PW91 run on MgCdZn2O4 (P3m1), 1 + 1 superlattice finished: hole mass (harmonic mean over directions) = 0.571 m_e
PBEsol run on B4AsPSb2 (R3m), 1/1 SL finished: hole mass (harmonic mean over directions) = 0.235 m_e
LDA run on SnGe3S2TeSe (Pm), 1/1 SL finished: hole mass (harmonic mean over directions) = 0.589 m_e
PW91 run on YNbO4 (P21) finished: hole mass (harmonic mean over directions) = 2.041 m_e